First-principles data

Calculations on WReS3Te [No. 156] with LDA yield an electronic density of states near the Fermi level (within about 0.2 eV) of 0.346 states/eV per atom.

Calculations on SrAl2PbO6 [P4/mmm] with PBE (remark: doubtful: it includes the strain energy of another functional's geometry) yield a formation energy of -2.13 eV per atom.

With PBEsol, we obtain for Ti6MgAlC2 [No. 123] a volume of 14.6 Å^3/atom.

Calculations on Sc3AlN4 [Pmmm] (-0.75% biaxial strain in the (100) plane) with PBEsol (remark: doubtful: the gap is so narrow that the bands may be crossed or inverted) yield a computed band gap of 0.14 eV.

Calculations on Li2BiNbO6 [No. 146] with MACE-MPA-0 (machine-learned potential) yield a formation energy of -1.98 eV per atom.

With PBE, we obtain for Ru3Cu3Al2 [No. 166] (remark: doubtful: it includes the strain energy of another functional's geometry) a formation energy of -0.08 eV per atom.

Calculations on ordered NiSi0.25Ge0.75 [No. 107] with MACE-MPA-0 (machine-learned potential) yield a Hill shear modulus of 42.84 GPa, a VRH Young's modulus of 116.7 GPa, an elastic stiffness coefficient c11 of 217.7 GPa, an elastic stiffness coefficient c12 of 72.07 GPa, an elastic stiffness coefficient c13 of 98.31 GPa and an elastic stiffness coefficient c33 of 336.8 GPa.

Calculations on Y2GeSiO7 [No. 8] with PBEsol (remark: doubtful) yield a hole effective mass (harmonic mean over directions) of 2.988 m0.

With PBE, we obtain for HfSi3C4 [No. 156] (remark: doubtful) a conduction-band effective mass of 0.83 m0.

With r²SCAN, we obtain for Mn2Ni2N [No. 65] a total magnetic moment per atom of 1.61 μB/atom.

With PET-OMat-S (machine-learned potential), we obtain for Zr3Nb3C4 [No. 156] a volume of 14.8 Å^3/atom.

With SevenNet-0 (machine-learned potential), we obtain for Zn3O4 [No. 227] a Hill shear modulus of 29.35 GPa, a VRH Young's modulus of 82.56 GPa, an elastic stiffness coefficient c11 of 175.5 GPa, an elastic stiffness coefficient c12 of 133.4 GPa, an elastic stiffness coefficient c44 of 36.63 GPa and a polycrystalline Poisson's ratio ν (Hill average) of 0.407.